r2SCAN run on monoclinic HfO2 (P21/c), Si on Hf's site, charge 0, atom: O with 3 Hf at 2.06 to 2.16 Å, 2.8 Å from the defect finished: ground-state partial charge on oxygen from Bader analysis = -1.31 e, O Bader charge variation ΔQ with respect to the perfect lattice = 0.04 e
r²SCAN on r²SCAN+rVV10 geometries run on amorphous SiO2 with 4.1 Si-CH3 per nm², O atom (in C5H10O2; bonded to H and C) of reacted tBuCOOH (turned into C6H13O2 (with CH3 from the slab, on Si)), coverage 0.69 per nm² (remark: one small patch, and a learned potential made the glass; other products may be lower) finished: initial-state Bader charge of O (no core hole) = -1.23 e, Q_Bader of O (final state, incl. core-hole charge) = -0.75 e, adsorbate's uptake of Bader electrons in response to core ionisation (overstates the charge transfer) = 0.23
r²SCAN on r²SCAN+rVV10 geometries run on bare alpha-Al₂O₃ (0001), surface O atom (bonded to Al, and to Mo of the adsorbate; 0.9 Å above the adsorbate-free surface's top heavy atom) beside intact adsorbed MoOCl4, adsorbate coverage of 0.73 per nm² (remark: partly dissociated, with a bond stretched by over 18%; a bond of the surface opens; less sure, as electrons probably drifted into a level that the hole pulls down) finished: Q_Bader of O (final state, incl. core-hole charge) = -0.75 e